Calculations on silicon dangling bond with two Si neighbors and one O neighbor, near the interface between Si(001) and HfO2 (0.4 Å into the Si from interface 1, the upper (001) face of Si against HfO2, total charge 0, reaction: Si-H + H2O → Si-OH + H2) with r2SCAN (remark: one path at one site in one model; more than one step, with one saddle converged; not checked against measurements) yield an energy of the transition state relative to the neutral passivated site alone and H2O in the gas of 1.32 eV.